Simulation summary

Crystal  Symmetry  System  Theory  Remark  (0/-1) charge transition level above the VBM at -1.5% hydrostatic volume change [eV]  (0/-1) charge transition level above the VBM at +1.5% hydrostatic volume change [eV]  ε(0/-1) − E_VBM at -2% (001) biaxial strain, lowest-energy orientation [eV]  ε(0/-1) − E_VBM at +2% (001) biaxial strain, lowest-energy orientation [eV]  Thermodynamic transition level (0/-1) relative to the valence band maximum, uniaxial stress along [110] giving -1% strain, energetically preferred orientation [eV]  Thermodynamic transition level (0/-1) relative to the valence band maximum, uniaxial stress along [110] giving +1% strain, energetically preferred orientation [eV]
zinc-blende InP  F-43m  In on P's site, in its lowest form at each charge  HSE06  the spin is unsure  0.996  0.989  0.979  0.832  0.913  0.980